Calculated properties

Sr24HfOsW6N32 in P1, (11-1) slab by r2SCAN (remark: may be polar) -> surface energy σ 0.9 J m⁻²
FeMo2O4 in I41/amd by r2SCAN+U -> shear modulus G 41 GPa, Young's modulus (Y) 113 GPa